Simulation summary

Ca₂Pd₆As (#166) by r2SCAN -> states at the Fermi level per eV per atom of its element (Ca 3d) 0.094, states at the Fermi level per eV per atom of its element (Pd 4d) 0.20, states at the Fermi level per eV per atom of its element (As 4s) 0.032, states at the Fermi level per eV per atom of its element (As 4p) 0.41
La₄Ni₁₃C₄ (#65) by r2SCAN -> states at the Fermi level per eV per atom of its element (La 5d) 0.24, states at the Fermi level per eV per atom of its element (La 4f) 0.031, states at the Fermi level per eV per atom of its element (Ni 3d) 0.51, states at the Fermi level per eV per atom of its element (C 2p) 0.27
Ca₂Pd₆As₂P₃ (#139) by r2SCAN -> states at the Fermi level per eV per atom of its element (Ca 3d) 0.22, states at the Fermi level per eV per atom of its element (Pd 4d) 0.36, states at the Fermi level per eV per atom of its element (As 4s) 0.053, states at the Fermi level per eV per atom of its element (As 4p) 0.34, states at the Fermi level per eV per atom of its element (P 3p) 0.42
Ca₅YMg₆ (#71) by r2SCAN -> states at the Fermi level per eV per atom of its element (Ca 3d) 0.72, states at the Fermi level per eV per atom of its element (Y 4d) 1.75
ErCo₄B₄ (#137) by r2SCAN -> states at the Fermi level per eV per atom of its element (Er 5d) 0.26, states at the Fermi level per eV per atom of its element (Co 3d) 0.51, states at the Fermi level per eV per atom of its element (B 2p) 0.16
Ti3VMo4 (Immm) by r2SCAN -> states at the Fermi level per eV per atom of its element (Ti 3d) 1.27, states at the Fermi level per eV per atom of its element (V 3d) 1.65, states at the Fermi level per eV per atom of its element (Mo 4d) 0.61
Tm₄RhIn (#216) by r2SCAN -> states at the Fermi level per eV per atom of its element (Tm 5d) 0.43, states at the Fermi level per eV per atom of its element (Rh 4d) 0.11, states at the Fermi level per eV per atom of its element (In 5s) 0.006, states at the Fermi level per eV per atom of its element (In 5p) 0.17
Hf₂MoFe₃ (#166) by r2SCAN -> states at the Fermi level per eV per atom of its element (Hf 5d) 0.70, states at the Fermi level per eV per atom of its element (Mo 4d) 0.56, states at the Fermi level per eV per atom of its element (Fe 3d) 0.49
SrRhPdSnSb (P4/nmm) by r2SCAN -> states at the Fermi level per eV per atom of its element (Sb 5p) 0.73
NiRuP (F-43m) by r2SCAN -> states at the Fermi level per eV per atom of its element (Ni 3d) 0.34, states at the Fermi level per eV per atom of its element (Ru 4d) 0.63, states at the Fermi level per eV per atom of its element (P 3p) 0.12
Ir₅Al₆ (#71) by r2SCAN -> states at the Fermi level per eV per atom of its element (Ir 5d) 0.25, states at the Fermi level per eV per atom of its element (Al 3p) 0.16
Ag₇Se₂S₂ (#8) by r2SCAN -> states at the Fermi level per eV per atom of its element (Ag 4d) 0.18, states at the Fermi level per eV per atom of its element (Se 4p) 0.72, states at the Fermi level per eV per atom of its element (S 3p) 0.66
Mn₃Co₃Si₂ (#160) by r2SCAN -> states at the Fermi level per eV per atom of its element (Mn 3d) 0.48, states at the Fermi level per eV per atom of its element (Co 3d) 0.18, states at the Fermi level per eV per atom of its element (Si 3p) 0.17
Au₈Sb (#139) by r2SCAN -> states at the Fermi level per eV per atom of its element (Au 5d) 0.087, states at the Fermi level per eV per atom of its element (Sb 5s) 0.071, states at the Fermi level per eV per atom of its element (Sb 5p) 0.54
Y₂SnC (#166) by r2SCAN -> states at the Fermi level per eV per atom of its element (Y 4d) 0.32, states at the Fermi level per eV per atom of its element (Sn 5s) 0.027, states at the Fermi level per eV per atom of its element (Sn 5p) 0.35, states at the Fermi level per eV per atom of its element (C 2p) 0.022
MgNi₂As₂ (#12) by r2SCAN -> states at the Fermi level per eV per atom of its element (Ni 3d) 0.56, states at the Fermi level per eV per atom of its element (As 4s) 0.037, states at the Fermi level per eV per atom of its element (As 4p) 0.34
BaMg₂InSn (#129) by r2SCAN -> states at the Fermi level per eV per atom of its element (Ba 5d) 0.34, states at the Fermi level per eV per atom of its element (In 5s) 0.056, states at the Fermi level per eV per atom of its element (In 5p) 0.57, states at the Fermi level per eV per atom of its element (Sn 5s) 0.009, states at the Fermi level per eV per atom of its element (Sn 5p) 0.47
RhAu3Sn6 (P21/c) by r2SCAN -> states at the Fermi level per eV per atom of its element (Rh 4d) 0.41, states at the Fermi level per eV per atom of its element (Au 5d) 0.089, states at the Fermi level per eV per atom of its element (Sn 5s) 0.071, states at the Fermi level per eV per atom of its element (Sn 5p) 0.40
ScRe2O6 (P21/c) by r2SCAN -> states at the Fermi level per eV per atom of its element (Sc 3d) 0.053, states at the Fermi level per eV per atom of its element (Re 5d) 1.03, states at the Fermi level per eV per atom of its element (O 2p) 0.13
CaZn2Ga (Amm2) by r2SCAN -> states at the Fermi level per eV per atom of its element (Ca 3d) 0.41, states at the Fermi level per eV per atom of its element (Zn 3d) 0.007, states at the Fermi level per eV per atom of its element (Ga 4s) 0.025, states at the Fermi level per eV per atom of its element (Ga 4p) 0.34
Sc₁₁Ir₄Ga₉ (#65) by r2SCAN -> states at the Fermi level per eV per atom of its element (Sc 3d) 0.60, states at the Fermi level per eV per atom of its element (Ir 5d) 0.24, states at the Fermi level per eV per atom of its element (Ga 4s) 0.020, states at the Fermi level per eV per atom of its element (Ga 4p) 0.27
Ag2Sn2Te3 (P21/c) by r2SCAN+rVV10 -> states at the Fermi level per eV per atom of its element (Ag 4d) 0.007, states at the Fermi level per eV per atom of its element (Sn 5s) 0.013, states at the Fermi level per eV per atom of its element (Sn 5p) 0.068, states at the Fermi level per eV per atom of its element (Te 5s) 0.009, states at the Fermi level per eV per atom of its element (Te 5p) 0.034
YSc5Cu6 (Immm) by r2SCAN -> states at the Fermi level per eV per atom of its element (Y 4d) 0.79, states at the Fermi level per eV per atom of its element (Sc 3d) 0.79, states at the Fermi level per eV per atom of its element (Cu 3d) 0.098
Rh4AlSi3 (R3) by r2SCAN -> states at the Fermi level per eV per atom of its element (Rh 4d) 0.76, states at the Fermi level per eV per atom of its element (Al 3p) 0.27, states at the Fermi level per eV per atom of its element (Si 3p) 0.32
CaIrZnGa (#12) by r2SCAN -> states at the Fermi level per eV per atom of its element (Ca 3d) 0.33, states at the Fermi level per eV per atom of its element (Ir 5d) 0.33, states at the Fermi level per eV per atom of its element (Zn 3d) 0.011, states at the Fermi level per eV per atom of its element (Ga 4s) 0.048, states at the Fermi level per eV per atom of its element (Ga 4p) 0.40
Er₅Bi₃ (#62) by r2SCAN+rVV10 -> states at the Fermi level per eV per atom of its element (Er 5d) 0.92, states at the Fermi level per eV per atom of its element (Bi 6s) 0.007, states at the Fermi level per eV per atom of its element (Bi 6p) 0.086
AuSb₂P (#8) by r2SCAN -> states at the Fermi level per eV per atom of its element (Au 5d) 0.12, states at the Fermi level per eV per atom of its element (Sb 5s) 0.039, states at the Fermi level per eV per atom of its element (Sb 5p) 0.36, states at the Fermi level per eV per atom of its element (P 3p) 0.18
GdCo₂SiC (#63) by r2SCAN -> states at the Fermi level per eV per atom of its element (Gd 5d) 0.18, states at the Fermi level per eV per atom of its element (Gd 4f) 0.018, states at the Fermi level per eV per atom of its element (Co 3d) 0.48, states at the Fermi level per eV per atom of its element (Si 3p) 0.12, states at the Fermi level per eV per atom of its element (C 2p) 0.16
Mn2As (P4/nmm) by r2SCAN -> states at the Fermi level per eV per atom of its element (Mn 3d) 0.47, states at the Fermi level per eV per atom of its element (As 4s) 0.006, states at the Fermi level per eV per atom of its element (As 4p) 0.17
Y₄Ga₂N (#139) by r2SCAN -> states at the Fermi level per eV per atom of its element (Y 4d) 0.44, states at the Fermi level per eV per atom of its element (Ga 4s) 0.009, states at the Fermi level per eV per atom of its element (Ga 4p) 0.57, states at the Fermi level per eV per atom of its element (N 2p) 0.019
Ta₅Cu₄Si₄ (#87) by r2SCAN -> states at the Fermi level per eV per atom of its element (Ta 5d) 0.46, states at the Fermi level per eV per atom of its element (Cu 3d) 0.075, states at the Fermi level per eV per atom of its element (Si 3p) 0.091
RaAl₄ (#139) by r2SCAN -> states at the Fermi level per eV per atom of its element (Ra 6d) 0.19, states at the Fermi level per eV per atom of its element (Al 3p) 0.18